Computed values

HSE06@PBE predicts that YAlO3 (R-3c) (at 2 GPa) has a theoretical band-gap energy of 7.06 eV.
BLYP gives TiVO4 (Cmmm) a theoretical band-gap energy of 0.00 eV.
hybrid DFT (HSE06) gives lead zirconate titanate 50/50 (Pmm2) a theoretical band-gap energy of 3.66 eV.
PBE0@PBE gives Ge2SiN4 (R3m) (+1.5% isotropic strain within the (0001) plane) a theoretical band-gap energy of 3.71 eV.
optB88-vdW predicts that InSc4N5 (C2/m) has a theoretical band-gap energy of 0.78 eV.
PBE+D3 gives AlGaIn2S6 (P-6m2) a theoretical band-gap energy of 0.17 eV.
HSE06@PBE predicts that Ga2InP3 (P3m1) has a theoretical band-gap energy of 1.52 eV.
DFT-LDA gives Al3GaZn2O8 (Cm) (under biaxial strain of -4.5% in the (010) plane, other dimensions fixed) a theoretical band-gap energy of 2.98 eV.